Within r²SCAN+rVV10, a shorted MIM structure with TiN(001) plates and a (001)-oriented P4mm BaTiO3 insulator (16 cation planes thick, ending in TiO2 below and BaO above, rock-salt TiN strained to fit the film, abrupt single-domain model, polarized away from the top interface, at the interface that the polarization points toward) (remark: not checked against measurements; the electrode is strained by up to 6.1%) is found to have an areal density of Ti(film)–Ti(electrode) contacts of 25.4 per nm², a d_min(film Ti–electrode Ti) of 2.82 Å, a mean Ti–Ti contact length across the film/electrode interface of 2.85 Å, a number of contacts from film Ba to electrode Ti, normalized by interface area of 12.7 per nm², a closest Ba(film)···Ti(electrode) contact of 4.45 Å and a mean interfacial bond length between film Ba and electrode Ti of 4.45 Å.